First-principles data

Within HSE06, a gallium dangling bond back-bonded to three N atoms with an H atom added, near the interface of Si3N4 on GaN(1-100) (0.6 Å into the GaN from interface 1) (remark: one site in one model) is found to have a net spin moment, q = +1 of 1 μB and a Hirshfeld spin on the main spin-bearing atom, N, q = +1 of 0.50 μB.

O_i point defect near the interface of a-ZrO2 on a-Al2O3 (5.3 Å into the amorphous ZrO2 from interface 1, bonded to 1 O + 2 Zr at charge +2, bonded to 3 Zr at charge -2) was studied in HSE06 (remark: one site in one model; its depth differs with its charge), where its net spin moment, q = -2 equals 0.00 μB, its shortest interatomic distance from the O atom to a bonded neighbour, Zr, charge state -2 equals 2.060 Å and its IAO atomic charge of O for the defect in charge state -2 equals -0.79 e.

Within HSE06, As substituting for Si near the interface between Si4O5N2 and Si(001) (1.6 Å into the amorphous Si4O5N2 from interface 2, at a site bonded to 1 N + 3 O) (remark: one site in one model) is found to have a net spin moment, q = 0 of 1 μB, a shortest interatomic distance from the As atom to a bonded neighbour, O, charge state 0 of 1.779 Å, an IAO atomic charge of As for the defect in charge state 0 of 1.23 e and a Hirshfeld spin on the main spin-bearing atom, Si, q = 0 of 0.45 μB.

the oxygen interstitial (O_i) in the vicinity of the SiO2–4H-SiC(1-100) interface (0.0 Å into the 4H-SiC from interface 2, bonded to 2 Si at charge +1, bonded to 2 Si at charge -2) was studied in HSE06 (remark: one site in one model; its rebonding leaves an atom further out short of a bond; its depth differs with its charge), where its net spin moment, q = -1 equals 1 μB, its shortest interatomic distance from the O atom to a bonded neighbour, Si, charge state -1 equals 1.620 Å, its IAO atomic charge of O for the defect in charge state -1 equals -0.90 e and its Hirshfeld spin on the main spin-bearing atom, C, q = -1 equals 0.50 μB.